crystal & space group & system & functional & remark & result & expt. \\
\hline
tantalum nitride & #189 & point defect $\mathrm{Ag_{Ta}}$ (3-fold site), doped with 5.56% silver & HISS & - & density of states within about 0.4 eV of the Fermi level 0.150 states/eV per atom & - \\
Y8Ge3PS4 & R-3m & neutral Y interstitial, 32-atom cell, from the pure elements & r²SCAN & - & formation energy 4.36 eV & - \\
Ba$_{2}$SO$_{5}$ & #5 & - & MACE-MPA-0 (machine-learned potential) & - & formation energy -1.77 eV/atom & - \\
Ga$_{5}$PAs$_{2}$Sb$_{2}$(0 1 0) surface & #8 & film 4.1 angstroms in thickness & HSE06 & - & calculated band gap 2.02 eV & - \\
stishovite (SiO2) & P42/mnm & Se substituting for Si, 1 in 8 & PBEsol & - & substitution energy 8.54 eV & - \\
K2CoV2O7 & P-421m & N substituting for O (next to 2 V), 1 in 14 & HISS & - & calculated widest gap near the Fermi level 2.922 eV; calculated gap between filled and empty levels 0.034 eV; net spin moment of the cell 7 μB; largest spin moment on one atom 2.836 μB & - \\
SnInSb & #186 & - & PBEsol & - & lowest optical phonon at the zone centre (negative if imaginary) 48.65 cm⁻¹ & - \\
GaNiRuMg(1 1 0) surface & #216 & film 6.3 angstroms in thickness & HSE06 & doubtful: it includes the strain energy of another functional's geometry & surface energy 1.80 J/m2 & - \\
HfPdCuSi2 & I-4m2 & (100) surface, 5.6 Å film & HSE06 & - & density of states within about 0.2 eV of the Fermi level 0.477 states/eV per atom & - \\
Co$_{3}$FeY$_{2}$(10$\bar{1}$0) surface & #194 & film 4.4 angstroms in thickness & HISS & doubtful: the cells may be in different spin or electronic states, so their differences needn't come from the stated change & magnetic moment 1.13 μB/atom & - \\
Cs$_{2}$PoAt$_{6}$(1 1 1) surface & #225 & film 6.9 angstroms in thickness & PBEsol & - & calculated band gap 1.19 eV & - \\
tetragonal strontium hafnate & #140 & point defect $\mathrm{In_{Sr}}$, sublattice concentration 1/8 & LDA & - & calculated widest gap near the Fermi level 1.994 eV; calculated gap between filled and empty levels 0.088 eV & undoped SrHfO3 (cubic perovskite, Pm-3m): band gap = 6.1 eV \\